α-AlF3, +1.5% biaxial strain in the (0001) plane; GGA-PBEsol; energy relative to the unstrained cell 0.046 meV/atom; mean in-plane stress, positive in tension 0.838 GPa
fluorite-type SrCl2, -0.5% biaxial strain in the (110) plane; PBE+D3(BJ); energy relative to the unstrained cell 0.229 meV/atom; mean in-plane stress, positive in tension -0.269 GPa
BN (Fmm2), -1.5% biaxial strain in the (010) plane; GFN1-xTB (tight binding); energy relative to the unstrained cell 14.62 meV/atom; mean in-plane stress, positive in tension -17.42 GPa
zinc-blende SiGe (F-43m), -2.4% biaxial strain in the (001) plane, other dimensions held; GGA-PBEsol; energy relative to the unstrained cell 15.79 meV/atom; mean in-plane stress, positive in tension -5.138 GPa
cubic TiC, +0.8% biaxial strain in the (001) plane; GFN1-xTB (tight binding); energy relative to the unstrained cell 1.971 meV/atom; mean in-plane stress, positive in tension 3.829 GPa
Ag, +4.5% shear strain between [001] and [110]; GGA-PBE (remark: doubtful); energy relative to the unstrained cell 2.177 meV/atom
K2S (Fm-3m), +3% uniaxial strain along [111]; GGA-PBE; energy relative to the unstrained cell 2.049 meV/atom; uniaxial stress, positive in tension 0.604 GPa
hexagonal La2O3 (P-3m1), -1.2% biaxial strain in the (0001) plane; GGA-PBEsol; energy relative to the unstrained cell 3.632 meV/atom; mean in-plane stress, positive in tension -2.972 GPa
ZnO (F-43m), +2.25% biaxial strain in the (001) plane, other dimensions held; GGA-PBEsol; energy relative to the unstrained cell 8.927 meV/atom
tetragonal rutile SnO2, -2% biaxial strain in the (001) plane; GGA-PBE; energy relative to the unstrained cell 9.147 meV/atom; mean in-plane stress, positive in tension -5.635 GPa
Mg2Si (Fm-3m), +1.6% uniaxial strain along [111]; WC; energy relative to the unstrained cell 1.757 meV/atom; uniaxial stress, positive in tension 1.657 GPa
ordered Ga0.5Al0.5N (P3m1), +1.2% biaxial strain in the (0001) plane; PET-OMat-S (machine-learned potential); energy relative to the unstrained cell 4.187 meV/atom; mean in-plane stress, positive in tension 4.881 GPa
HP3-SiS2, -4.5% biaxial strain in the (001) plane; GGA-PBE; energy relative to the unstrained cell 7.673 meV/atom; mean in-plane stress, positive in tension -1.108 GPa
rutile-type SiO2, +2% uniaxial strain along [110], other dimensions held; BKS (force field); energy relative to the unstrained cell 6.422 meV/atom; uniaxial stress, positive in tension 13.01 GPa
MgO (Fm-3m), +1.5% shear strain between [110] and [001]; r²SCAN+D4; energy relative to the unstrained cell 1.021 meV/atom; shear stress 2.400 GPa
chalcopyrite NaPN2 (I-42d), +4.5% biaxial strain in the (001) plane, other dimensions held; PET-OMAD-S (machine-learned potential); energy relative to the unstrained cell 40.41 meV/atom; mean in-plane stress, positive in tension 12.04 GPa